crystal; system; theory; remark; P–O distance for the scissile bond (attacked to departing atom) [Å]; d(P–O) between the attacked atom and the O from the molecule [Å]; O–H distance (O from the molecule, H the transferred atom) [Å]; distance between the leaving O and the transferred H [Å]
BPSG with an atomic ratio B:P:Si = 3:2:14 (modeled as Si28B6P4O75); reaction P-O + CH3OH → P-OCH3 + H-O of one molecule with one P-O bond, at one 1.57 Å bond picked as typical, with the attacked P bonded to 4 O, and the leaving O to 1 P and 1 Si at an angle of 163° to the bond, with the molecule beside it, before it reacts; r²SCAN+rVV10; the glass is a bond-switching model; 1.56; 3.23; 0.98; 3.01